## tetragonal ordered InAs0.75Sb0.25 (space group P-4m2)
MS1 results
formation energy: -0.2 eV/atom